Within LDA, LiScAuAl (F-43m) is found to have a hole mass (harmonic mean over directions) of 0.440 m_e.
Within TM, Pt2AgGa (P4/mmm, #123) is found to have a formation energy of -0.42 eV/atom.
Ca2SnSe3 (P-3m1, #164) was studied in GGA-PBEsol (remark: without LO-TO splitting), where its highest zone-center phonon frequency equals 246 cm-1.
Within PET-OMAD-S (machine-learned potential), YRuGa (P-6m2) is found to have a lowest optical phonon at the zone centre (negative if imaginary) of 110.0 cm⁻¹.
Measurements on VB (Cmcm) find a formation enthalpy of -138.49 kJ/mol (298 K). Within RPA@r2SCAN, vanadium monoboride (VB) (Pnma, #62) is found to have a formation energy of -0.84 eV/atom.
Within AM05, Ni2SnSb (P-6m2, #187) is found to have a volume of 16.6 Å³/atom.
Within HSE, CsRb3H4Po4 (Imm2) is found to have a theoretical band gap of 0.00 eV.
Within r²SCAN, BaLa2SnO6 (R3, #146) (-1.5% strain applied along the [0001] axis) is found to have a mean transverse strain of 0.337 %.
Ba2CaS3 (Immm) was studied in GGA-PBEsol, where its formation energy equals -2.13 eV/atom.
Within r²SCAN, In6PSb5 (C222, #21) (P = 1.5 GPa) is found to have a longest distance from In to its first shell of neighbours of 2.819 Å and a change in volume of -2.938 %.
Within HISS, VRuCoSi3 (R3m, #160) ((0001) in-plane biaxial strain of +2%) is found to have a volume of 14.0 Å³/atom.
Within GGA-PBEsol, CsK3H3Br (Pmmm, #47) is found to have a volume of 28.5 Å³/atom.